Computed values

At the DFT-r2SCAN level, Zr4NiCu (I422) shows an interband ε2 (0.5 eV) of 114, an interband ε2 (0.75 eV) of 83, an interband ε2 (1 eV) of 71, an interband ε2 (1.25 eV) of 39, an interband ε2 (1.5 eV) of 31 and an interband ε2 (2 eV) of 18.
At the DFT-r2SCAN level, Ga$_3$Pd$_2$Mg$_2$ (C2/m) shows a permittivity at 633 nm (ε1) of -7.9 and a permittivity at 633 nm (ε2) of 21.
According to r²SCAN+U+rVV10, CoRb$_2$CsCl$_5$ (I4/mcm) has an energy above hull of 0.0 meV/atom and a density of 3.28 g/cm³.
At the DFT-r2SCAN level, BaCaHfZrO6 (F-43m) shows an energy above hull of 102 meV/atom, a cohesive energy of 6.84 eV/atom, a density of 6.33 g/cm³ and a formation energy with spin-orbit coupling of -3.522 eV/atom.
According to r²SCAN+rVV10, Ba2Sc2Bi2P (I4/mmm) has a colour CIELAB (L*) of 69, a colour CIELAB (a*) of 1, a colour CIELAB (b*) of -2 and a colour CIELAB (C*) of 2.
At the r²SCAN+rVV10 level, NbFr$_3$TeS$_3$ (R3m) shows a mean electron effective mass of 1.30 m_e.
At the DFT-r2SCAN level, MnCu14Au (Amm2) shows a formation energy of 0.01 eV/atom.
According to r²SCAN with spin–orbit coupling, monoclinic TaRbO$_3$ has a valence spin splitting of 0.00 meV, a valence spin splitting coefficient α of 0.00 eV Å, a conduction spin splitting of 0.00 meV and a conduction spin splitting coefficient α of 0.00 eV Å.
At the r²SCAN+U level, MoUK$_2$O$_6$ (I4/mmm) shows a mean electron effective mass of 1.90 m_e.
According to r²SCAN+rVV10 shifted to the HSE06 gap, Re$_2$KO$_4$F$_7$ (P2/c) has a refractive index at long wavelengths of 1.80, an electronic permittivity of 3.24, a refractive index at 589 nm of 1.84, a birefringence at long wavelengths of 0.100, a birefringence at 589 nm of 0.111 and a Abbe number of 31.
At the r²SCAN+rVV10 level, Cs8Au3Br4Cl (R-3m) shows an energy above hull of 70 meV/atom, a cohesive energy of 2.93 eV/atom, a density of 4.55 g/cm³ and a formation energy with spin-orbit coupling of -1.348 eV/atom.
According to DFT-r2SCAN, SrPd4In2 (I4/mcm) has a volume of 20.2 Å³/atom.
At the DFT-r2SCAN level, Y4ZnSe2S (P2/m) shows a field gradient Vzz (Zn) of 5.23 ×10²¹ V/m², a field gradient's asymmetry (Zn) of 0.19, a quadrupole coupling size (Zn) of 15.4 MHz, a highest NQR line (Zn) of 4.60 MHz, a field gradient Vzz (S) of -1.28 ×10²¹ V/m² and a field gradient's asymmetry (S) of 0.95.
According to DFT-r2SCAN, Ag$_7$Mg (Fm-3m) has a plasma frequency of 8.70 eV, a rms Fermi velocity of 13.6 ×10⁵ m/s and a resistivity times mean free path of 9.08 ×10⁻¹⁶ Ω m².
At the DFT-r2SCAN level, Rh$_4$MgBa$_2$Sb$_3$ (P-4m2) shows an electrons per atom (filled shells, Sb 5p) of 3.7 and a band centre from the Fermi level (filled shells, Sb 5p) of -3.50 eV.
At the DFT-r2SCAN level, Ga$_4$Pt$_3$NiLa$_2$ (P-4m2) shows an electrons per atom (filled shells, La 5d) of 2.0, a band centre from the Fermi level (filled shells, La 5d) of -2.76 eV, an electrons per atom (filled shells, La 4f) of 0.2, a band centre from the Fermi level (filled shells, La 4f) of -1.97 eV, an electrons per atom (filled shells, Ni 3d) of 8.9 and a band centre from the Fermi level (filled shells, Ni 3d) of -1.66 eV.
According to DFT-HSE06, CoNi$_3$F$_8$ (C222) has a sizes of the largest moments within atomic spheres (Co) of 2.65 μB and a sizes of the largest moments within atomic spheres (Ni) of 1.76 μB.
At the DFT-r2SCAN level, Sc2Ag (I4/mmm) shows a states at the Fermi level per eV per atom of its element (Sc 3d) of 0.93 and a states at the Fermi level per eV per atom of its element (Ag 4d) of 0.087.
At the DFT-HSE06 level, Eu$_2$BN$_2$I (R-3m) shows a calculated band gap of 1.78 eV.
At the DFT-r2SCAN level, SnRhF$_6$ (P-1) shows an effective density of valence states at 300 K of 1.6e+20 per cm³, a distance to the next valence band of its spin of 0.43 eV and a distance to the valence top of the other spin of 0.26 eV.
According to r²SCAN with spin–orbit coupling, ZrOTe (P4/nmm) has a r2SCAN gap with the coupling of 0.62 eV.
According to DFT-r2SCAN, MoW$_4$Ta$_3$ (P4/mmm) has an elastic constant (C11) of 434 GPa, an elastic constant (C12) of 194 GPa, an elastic constant (C13) of 183 GPa, an elastic constant (C33) of 441 GPa, an elastic constant (C44) of 96.5 GPa and an elastic constant (C66) of 88.0 GPa.
According to r²SCAN+U+rVV10, CoK$_3$Br$_5$ (I4/mcm) has a distance to the next valence band of its spin of 0.05 eV.
At the DFT-r2SCAN level, Ni7Ge (P-6m2) shows a formation energy of -0.07 eV/atom.